Calculations on a P4mm BaTiO<sub>3</sub>(001) slab between two SrO-terminated SrRuO<sub>3</sub>(001) electrodes held at the same potential (17 cation planes thick, ending in TiO2, at -3% biaxial strain, cubic perovskite SrRuO3 strained to fit the film, abrupt single-domain model, at the interface that the polarization points away from) with r²SCAN+rVV10 (remark: not checked against measurements) yield an interlayer spacing between the last cation layer of the film and the first electrode layer of 2.05 Å, a buckling of the first electrode layer of 0.16 Å, a net Bader charge on the half of the electrode adjacent to the interface of 1.97 e/nm², an average net charge on the film's outermost oxygen atoms from Bader analysis of -1.30 e and a z(outermost O) − z(outermost cations) in the film (z pointing outward) of 0.17 Å.
With r²SCAN+rVV10, we obtain for a shorted capacitor of polar (Pca21) ZrO2 (001) between Zr(0001) electrodes (8 cation planes thick, hcp Zr strained to fit the film, abrupt single-domain model, polarization counted from cubic fluorite, at the interface that the polarization points toward) (remark: not checked against measurements; the electrode is strained by up to 6.2%; an electrode reconstructed; the film reconstructed here) an interlayer spacing between the last cation layer of the film and the first electrode layer of 2.76 Å, a buckling of the first electrode layer of 0.71 Å, a net Bader charge on the half of the electrode adjacent to the interface of 5.15 e/nm², an average net charge on the film's outermost oxygen atoms from Bader analysis of -1.42 e and a z(outermost O) − z(outermost cations) in the film (z pointing outward) of 1.63 Å.
With r²SCAN+rVV10, we obtain for a polar tetragonal (P4mm) PbZr<sub>0.5</sub>Ti<sub>0.5</sub>O<sub>3</sub>(001) slab between the (001) faces of two short-circuited aluminum electrodes (17 cation planes thick, ending in (Zr,Ti)O2, ordered alloy, fcc Al strained to fit the film, abrupt single-domain model, at the interface that the polarization points toward) (remark: not checked against measurements) an interlayer spacing between the last cation layer of the film and the first electrode layer of 2.44 Å, a buckling of the first electrode layer of 0.00 Å, a net Bader charge on the half of the electrode adjacent to the interface of -1.06 e/nm², an average net charge on the film's outermost oxygen atoms from Bader analysis of -1.29 e and a z(outermost O) − z(outermost cations) in the film (z pointing outward) of -0.46 Å.
Calculations on (0001)-oriented wurtzite AlN between short-circuited silicon-terminated NiSi<sub>2</sub>(111) electrodes (8 cation planes thick, fluorite-type NiSi2 strained to fit the film, abrupt single-domain model, at the interface that the polarization points away from) with r²SCAN+rVV10 (remark: not checked against measurements; the electrode is strained by up to 5.8%; an electrode reconstructed) yield an interlayer spacing between the last cation layer of the film and the first electrode layer of 2.39 Å, a buckling of the first electrode layer of 0.02 Å, a net Bader charge on the half of the electrode adjacent to the interface of 6.08 e/nm², an average net charge on the film's outermost nitrogen atoms from Bader analysis of -2.31 e and a z(outermost N) − z(outermost cations) in the film (z pointing outward) of 0.65 Å.
Calculations on the Pt(111)/wz-Al<sub>0.67</sub>Sc<sub>0.33</sub>N(0001)/Pt(111) heterostructure under short-circuit conditions (8 cation planes thick, ordered alloy with zigzag chains of the rarer cation, fcc Pt strained to fit the film, abrupt single-domain model, with Mg in place of all the outermost cations at its top interface, polarized toward the top interface, polarity named as it started, at the interface that the polarization points toward) with r²SCAN+rVV10 (remark: not checked against measurements; the film didn't stay uniform, so its phase and any polarization are only the starting ones; the film reconstructed here) yield an interlayer spacing between the last cation layer of the film and the first electrode layer of 2.44 Å, a buckling of the first electrode layer of 0.04 Å, a net Bader charge on the half of the electrode adjacent to the interface of -2.02 e/nm², an average net charge on the film's outermost nitrogen atoms from Bader analysis of -1.87 e and a z(outermost N) − z(outermost cations) in the film (z pointing outward) of 1.16 Å.
With r²SCAN+rVV10, we obtain for a shorted capacitor of tetragonal (P4mm) KNbO3 (001) between TiC(001) electrodes (17 cation planes thick, ending in NbO2, rock-salt TiC strained to fit the film, abrupt single-domain model, at the interface that the polarization points away from) (remark: not checked against measurements; the electrode is strained by up to 8.1%) an interlayer spacing between the last cation layer of the film and the first electrode layer of 2.35 Å, a buckling of the first electrode layer of 0.24 Å, a net Bader charge on the half of the electrode adjacent to the interface of 0.89 e/nm², an average net charge on the film's outermost oxygen atoms from Bader analysis of -1.25 e and a z(outermost O) − z(outermost cations) in the film (z pointing outward) of 0.16 Å.
With r²SCAN+rVV10, we obtain for ferroelectric orthorhombic (Pca2_1) Hf<sub>0.5</sub>Zr<sub>0.5</sub>O<sub>2</sub>(001) sandwiched between RuAl(110) electrodes under short-circuit conditions (4 cation planes thick, ordered alloy, CsCl-type RuAl strained to fit the film, abrupt single-domain model, polarization counted from cubic fluorite, at the interface that the polarization points toward) (remark: not checked against measurements; the film reconstructed here) an interlayer spacing between the last cation layer of the film and the first electrode layer of 2.42 Å, a buckling of the first electrode layer of 0.53 Å, a net Bader charge on the half of the electrode adjacent to the interface of 0.57 e/nm², an average net charge on the film's outermost oxygen atoms from Bader analysis of -1.38 e and a z(outermost O) − z(outermost cations) in the film (z pointing outward) of 0.90 Å.
With r²SCAN+rVV10, we obtain for a shorted capacitor of wurtzite AlN (0001) between Co-ended CoSi2(001) electrodes (8 cation planes thick, fluorite-type CoSi2 strained to fit the film, abrupt single-domain model, at the interface that the polarization points toward) (remark: not checked against measurements; an electrode reconstructed) an interlayer spacing between the last cation layer of the film and the first electrode layer of 2.39 Å, a buckling of the first electrode layer of 2.62 Å, a net Bader charge on the half of the electrode adjacent to the interface of -5.03 e/nm², an average net charge on the film's outermost nitrogen atoms from Bader analysis of -2.37 e and a z(outermost N) − z(outermost cations) in the film (z pointing outward) of -0.56 Å.